{"compound": "one Pb atom on free-standing monolayer 1T-SnS2 with one S vacancy in the upper face", "system": "where it lands from below", "method": "r²SCAN+rVV10", "net Bader charge of Pb [e]": 1.05, "Hirshfeld moment on Pb [μ_B]": 0.00, "M_tot [μ_B]": 0.0, "d_min(Pb–S) [Å]": 2.60}
{"compound": "alpha-Al2O3", "space_group": "R-3c", "system": "Ta substituting for Al, charge -1, spin 3/2, about C3 symmetry, nucleus: Al with 6 O at 1.87 to 1.99 Å, 2.69 Å from the atom with the most spin", "method": "r²SCAN on HSE06 geometries", "e²qQ/h of ²⁷Al [MHz]": 1.60, "spin density integrated over the atom's Voronoi cell [electrons]": 0.019}
{"compound": "HfSiO4", "space_group": "I41/amd", "system": "Ni substituting for Hf, net spin moment: 3 μB for charge -1, 2 μB for charge -2", "method": "HISS", "remark": "such values missed their lab check", "vertical emission energy for recombination of a conduction band electron with the defect in charge state -1 [eV]": 5.40, "vertical excitation energy from the defect level to the CBM, initial charge state -2 [eV]": 7.28, "vertical emission energy for radiative hole capture at charge state -2 [eV]": 0.93, "vertical absorption energy for exciting a valence band electron to the defect at charge -1 [eV]": 2.81}
{"compound": "bare (101) surface of anatase TiO2", "system": "F atom (in C4F6; bonded to C, and to Ti of the surface; F-C 1.32 Å, F-surface Ti 2.55 Å) of reacted hexafluorobutadiene (rearranged), coverage = 0.86/nm2", "method": "r²SCAN ΔSCF on r²SCAN+rVV10 geometries", "remark": "its lab check passed, but had no case like this; other products may be lower", "F 1s core-level binding energy (CLBE, from the surface's pre-adsorption vacuum level, aligned to one measured peak) [eV]": 694.35}
{"compound": "splitting of adsorbed AlH(CH3)2 into adsorbed Al(CH3)2 and one hydrogen adatom on the Al-terminated (001) face of theta-phase CuAl2 precovered with iodine at an areal density of 6.8 atoms/nm²", "system": "A = 1.46 nm²", "method": "optB88-vdW//rev-vdW-DF2", "remark": "the same calculation in rev-vdW-DF2 missed its lab check on clean surfaces' barriers; the surface itself rearranges; an adsorbed state may be short-lived; the layer rearranges into a higher form than its reference, and a lower one may exist", "reaction barrier measured from the adsorbed reactant [eV]": 0.75}
{"compound": "(001)-oriented polar orthorhombic Hf0.5Zr0.5O2 (space group Pca2_1) between short-circuited titanium-terminated TiN(111) electrodes", "system": "8 cation planes thick, ordered alloy, rock-salt TiN strained to fit the film, abrupt single-domain model, polarization counted from cubic fluorite, with Y in place of all the outermost cations and 1/2 O removed for each outermost cation at its top interface, at the bottom electrode", "method": "RPBE on r²SCAN+rVV10 geometries", "remark": "the same calculation in r2SCAN+rVV10 missed its lab check; includes any change in the interface's bonding", "Φn(P away from electrode) − Φn(P toward electrode) [eV]": 0.42}
{"compound": "amorphous Ga-Zn mixed oxide with a molar Ga-to-Zn ratio of 1:5", "system": "Zn atom (bonded to 4 O at 1.88 to 2.10 Å) (the higher in coupling of 2 such), defect-free quenched configuration #5", "method": "HSE06 on r²SCAN geometries", "remark": "such values missed their lab check; a learned potential made the glass; the sign means little, as η is near 1", "⁶⁷Zn NMR quadrupolar coupling parameter C_Q [MHz]": 24.6}
{"compound": "Ir(acac)(CO)2 adsorbed on Ir(211) precovered with 7.7 NH per nm²", "system": "1.82 nm² cell, acac: acetylacetonate", "method": "rev-vdW-DF2", "remark": "it may split as it lands", "q_ads (Bader) [e]": -0.83, "adsorbate-induced work function change [eV]": 0.13, "harmonic ν_max of the adsorbate [cm-1]": 3055}
{"compound": "reaction Rh(acac)(cod)* → Rh(cyclo[CCH2CH2CHCHCH2CH2CH])(acac)* + H* on Rh(100)", "system": "acac: acetylacetonate, cod: 1,5-cyclooctadiene", "method": "RPBE//rev-vdW-DF2", "reaction barrier measured from the adsorbed reactant [eV]": 0.21, "energy of the activated complex relative to the reactant in the gas phase [eV]": 0.23}
{"compound": "W", "space_group": "Pm-3n", "system": "Cl trapped at a vacancy, minimum-energy W site, vacancies in thermal equilibrium, under Cl2 at 1 bar, with no compound allowed to form", "method": "PBEsol on rescaled r²SCAN geometries", "remark": "not checked against measurements", "log₁₀ solubility of Cl (Cl/host atomic ratio) at 100 °C": -58.4, "log₁₀ solubility of Cl (Cl/host atomic ratio) at 400 °C": -34.2, "log₁₀ solubility of Cl (Cl/host atomic ratio) at 800 °C": -22.8}
{"compound": "SiI3* → SiI2* + I* on the Ni/Si-terminated NiSi(010) surface (lattice parameters b < a < c)", "method": "r²SCAN+rVV10//rev-vdW-DF2", "remark": "the same calculation in rev-vdW-DF2 missed its lab check; an adsorbate has partly split", "reaction barrier measured from the adsorbed reactant [eV]": 0.11}
{"compound": "Ni(tmeda)Cl2 adsorbed on Al/Ni-terminated NiAl(110) precovered with 21.9 Ni per nm²", "system": "1.64 nm² cell, tmeda: tetramethylethylenediamine", "method": "rev-vdW-DF2", "remark": "the program warned about an electronic state; an adsorbed state may be short-lived", "q_ads (Bader) [e]": -0.03, "adsorbate-induced work function change [eV]": -1.56, "harmonic ν_max of the adsorbate [cm-1]": 3064}
{"compound": "the reaction AlH(Cp)* → AlH* + (Cp)* on Al/Cu-terminated η2-CuAl(001) (axes b < c < a)", "method": "optB88-vdW//rev-vdW-DF2", "remark": "the same calculation in rev-vdW-DF2 missed its lab check", "reaction barrier measured from the adsorbed reactant [eV]": 0.30}
{"compound": "the reaction Ru(acac)2(CO)2* → Ru(acac)(CO)2* + acac* on Al-terminated RuAl(100) precovered with 14.9 Al per nm²", "system": "1.61 nm² cell, acac: acetylacetonate", "method": "harmonic transition-state theory on RPBE//rev-vdW-DF2", "remark": "the program warned about an electronic state; an adsorbed state may be short-lived; the layer is metastable; DFT didn't follow the whole path; may be too fast, as any rise to the separated fragments isn't counted; the reactant is unbound in this method, so this means little", "log10 of the forward rate coefficient in s⁻¹ at 200 °C": 11.2, "log10 of the forward rate coefficient in s⁻¹ at 300 °C": 11.5, "log10 of the forward rate coefficient in s⁻¹ at 400 °C": 11.8}
{"compound": "Si3H8* → SiH3SiH2* + SiH3* step on Si-terminated tetragonal-phase WSi2(112) at a CO pre-coverage of 9.6 nm⁻²", "system": "A = 1.24 nm²", "method": "r²SCAN+rVV10//rev-vdW-DF2", "remark": "the same calculation in rev-vdW-DF2 missed its lab check on clean surfaces' barriers; the surface itself rearranges; the layer rearranges into a lower form than its reference; an adsorbed state may be short-lived; the layer has a lower arrangement that the search missed; counts from the reactant's rearranged layer; the search may have missed a lower arrangement of the layer; may include a further rebuilding of the surface; the layer is metastable; a lower path may have been missed; no saddle, and the path may rise further", "proposed-path E_max relative to infinitely separated product adsorbates [eV]": 3.49}
{"compound": "SiH3SiH2SiH2 adsorbed on (100)-oriented CoSi with Co/Si termination after predeposition of 13.7 Si atoms/nm²", "system": "A = 1.17 nm²", "method": "rev-vdW-DF2", "minimum Si-Si bond length between adsorbate and surface [Å]": 2.35, "Si–H bond distance in the adsorbate [Å]": 1.50, "silicon–silicon bond length in the adsorbate [Å]": 2.35}
{"compound": "GaAs", "space_group": "F-43m", "system": "P on As's site at the As core of the 30° Shockley partial, Burgers vector 1/6⟨112⟩, line along ⟨110⟩, glide plane (111), core structure: glide set, with its core atoms paired along the line, one defect per 16.0 Å of line", "method": "HSE06 on r²SCAN geometries", "remark": "not checked against measurements", "equilibrium charge state q at the dislocation core for EF = E_VBM + Eg/2 [e]": 0.00, "equilibrium charge state q in the bulk for EF = E_VBM + Eg/2 [e]": 0.00}
{"compound": "inward diffusion of P at the Al-terminated (110) surface of the γ phase of TiAl", "system": "indices of the four-atom cell, 1.5 P atoms/nm², from its most stable site up to 2.15 Å deep to that 2.15 to 5 Å deep", "method": "r²SCAN+rVV10 on rescaled rev-vdW-DF2 geometries", "remark": "not checked against measurements; the slab may have a lower magnetic state; a whole plane shifted sideways, so it may depend on the slab's size; not the effective barrier, as the route passes a lower minimum that would trap the atom", "energy of the saddle point relative to the starting site, without zero-point energy [eV]": 2.31}
{"compound": "monoclinic HfO2", "space_group": "P21/c", "system": "Sn on Hf's site next to interstitial O, charge +1, spin 1/2, about C1 symmetry, nucleus: O with 1 O at 1.37 Å and 2 Hf at 2.16 to 2.55 Å, part of the defect and with the most spin", "method": "PBEsol on HSE06 geometries", "¹⁷O Fermi contact term [MHz]": -23.1, "anisotropic part b of the ¹⁷O hyperfine interaction (A∥ = a_iso + 2b) [MHz]": -82.5, "spin density integrated over the atom's Voronoi cell [electrons]": 0.453}
{"compound": "the gas-phase protolysis Ru(NH2)Cl3 + NH3 → Ru(NH2)2Cl2 + HCl", "method": "PBE0-D3(BJ)//ωB97X-D3(BJ)", "remark": "the same calculation in ωB97M-V missed its lab check on transition metals' reaction enthalpies", "H(products) − H(reactants) at 298 K [kJ mol⁻¹]": 10.2}
{"compound": "bare Co(0001)", "system": "surface Co atom (bonded to 9 Co, and to Cl and Ti of the adsorbate; 0.2 Å above the adsorbate-free surface's top heavy atom) beside the adsorbed product of the step TiCl4 → TiCl3* + Cl*, coverage 1.19 per nm²", "method": "RPBE ΔSCF on r²SCAN+rVV10 geometries", "remark": "its lab check passed, but had no case like this; its calibration, in a metal, may not carry over; the product may have lower forms; about the mean of a spin-split line", "Co 2p3/2 core-level binding energy (CLBE, Fermi-level reference, aligned to one measured peak) [eV]": 778.11}
{"compound": "dried amorphous SiO2 substrate with exposed, strained silicon sites and 1.4 × 10¹⁴ free OH groups per cm²", "system": "surface Si atom (bonded to 4 O, and to Cl of the adsorbate; 1.4 Å below the adsorbate-free surface's top heavy atom) beside intact adsorbed HfCp2Cl2, coverage = 0.69/nm2", "method": "PBEsol ΔSCF on r²SCAN+rVV10 geometries", "remark": "its lab check passed, but had no case like this; one small patch, and a learned potential made the glass; the surface is metastable, as it has a lower form", "Si 2p3/2 core-level binding energy (CLBE, from the surface's pre-adsorption vacuum level, aligned to one measured peak) [eV]": 109.23, "Si 2p3/2 binding energy shift relative to the substrate peak [eV]": 0.66}
{"compound": "Ag on Ti's site in amorphous Ti42C17N41", "system": "mean over sites", "method": "RPBE on r²SCAN geometries", "remark": "not checked against measurements; a learned potential made the glass; some hops differ from the host atom's; only 1 site gave a value; sites were chosen for an easy hop of the host's atom", "binding energy to a neighboring Ti vacancy (positive = attractive) [eV]": 0.93}
{"compound": "adsorbed CH3 on CoAl(110) (mixed Al/Co termination, PF3 precoverage 3.3 nm⁻²)", "system": "A = 0.91 nm²", "method": "optB88-vdW//rev-vdW-DF2", "remark": "the same calculation in rev-vdW-DF2 missed its lab check on clean surfaces", "adsorption energy E_ads (negative = bound) [eV]": -2.26, "change in adsorption energy relative to the clean surface (positive = weaker binding) [eV]": -0.09}
{"compound": "non-crystalline In–Ga–Zn oxide with [In]:[Ga]:[Zn] = 2:1:2", "system": "Zn atom (bonded to 4 O; 3.62 Å from the defect) at interstitial H (charge +1; as a hydroxyl; nearest metals Ga at 2.5 Å, Ga at 2.5 Å, Zn at 2.6 Å, In at 2.7 Å and In at 2.7 Å)", "method": "r2SCAN", "remark": "such values missed their lab check; a learned potential made the glass; includes a lasting rearrangement of the glass", "⁶⁷Zn NMR quadrupolar coupling parameter C_Q [MHz]": 25.3, "quadrupolar asymmetry": 0.65}
{"compound": "the aqueous cleavage of the Si-Si bond of Si(SiH3)2(OH)-SiH3 (a cluster model of silicon) by OH⁻", "system": "6 further explicit waters, etchant at 1 mol/L, associative path", "method": "r²SCAN-D4/SMD//B3LYP-D4", "remark": "this method missed its lab check; the change with temperature is unreliable", "common logarithm of the transition-state theory (TST) rate per bond per second in 1 molar etchant at 80 °C": 4.3}
{"compound": "Ge", "system": "substitutional Bi dopant adjacent to a substitutional S dopant, at the measured lattice, charge 0, spin 1/2, about Cs symmetry, nucleus: S with 3 Ge at 2.31 to 2.67 Å, part of the defect, 2.67 Å from the atom with the most spin", "method": "r²SCAN on HSE06 geometries", "remark": "this charge is never the stable one; sensitive to the k-mesh; the isotropic part lacks core polarization", "³³S Fermi contact hyperfine coupling [MHz]": 92.5, "b(³³S) [A∥ = a + 2b] [MHz]": 9.93}
{"compound": "non-crystalline In–Ga–Zn oxide with [In]:[Ga]:[Zn] = 4:1:1", "system": "O atom (neighbours In at 2.11 Å (which has 4 O), In at 2.11 Å (5 O), In at 2.24 Å (5 O); 2.19 Å from the defect) at an O vacancy with one H 3.5 Å away (charge 0; as H on metal; the missing O was bonded to 2 In, 1 Ga and 1 Zn; the metals nearest to the vacant site are Zn at 1.9 Å, In at 1.9 Å, Zn at 2.7 Å, In at 2.7 Å and In at 3.5 Å)", "method": "LAK on r²SCAN geometries", "remark": "a learned potential made the glass; it may ionize in a larger cell; this form is never the stable one in HSE06", "s-orbital spin population in the atom's PAW sphere [electrons]": 0.007, "p-electron spin moment of the atom within its PAW sphere [electrons]": 0.095}
{"compound": "bixbyite-phase In2O3(111) after hydroxylation, with 3.4 OH/nm² in bridging positions", "system": "surface In atom (bonded to 5 O; 1.5 Å below the adsorbate-free surface's top heavy atom) beside the adsorbed product of the step O-H* + InMe3 → O-InMe2* + CH4, coverage = 0.56/nm2", "method": "r²SCAN+rVV10", "remark": "the product may have lower forms", "minimum bond distance r_min(In–O) [Å]": 2.10, "distance from In to its farthest bonded O neighbor [Å]": 2.27}
{"compound": "otherwise H-terminated Si(110)", "system": "band of the Si-H stretch of SiH bonded to three Si (2 modes per cell) at the reacting site after the step SiH2Cl2(g) → SiH2Cl* + Cl* (at two bonded surface atoms (bare Si and bare Ge)), simulation cell of 1.3 nm²", "method": "r²SCAN+rVV10", "remark": "not checked against measurements; the product may have lower forms", "IIR per cell (E ⊥ surface) [km/mol]": 11}
{"compound": "Zn-for-Zr substitution in amorphous Zr41Si11N48", "system": "averaged over sites", "method": "RPBE on r²SCAN geometries", "remark": "not checked against measurements; a learned potential made the glass; other atoms move most in some hops; some hops don't start from their lowest state; only 2 sites gave a value; sites were chosen for an easy hop of the host's atom", "energy barrier for hopping into an adjacent Zr vacancy [eV]": 0.39}
{"compound": "amorphous In-Ga-Zn oxide (In:Ga:Zn = 1:1:2)", "system": "18 Ga atoms, defect-free, quenched sample 8", "method": "HSE06 on r²SCAN geometries", "remark": "such values missed their lab check; a learned potential made the glass", "average absolute nuclear quadrupole coupling constant C_Q of ⁷¹Ga across all sites [MHz]": 14.3, "mean absolute value of C_Q (eQV_zz/h) for ⁷¹Ga in the 16 GaO4 units [MHz]": 14.7}